rev-vdW-DF2 run on Ca4OCl6 (space group P63mc, hexagonal), oxygen-site sulfur (S_{O}), 1 in 4 (remark: doubtful: it includes the strain energy of another functional's geometry) finished: substitutional energy = 3.41 eV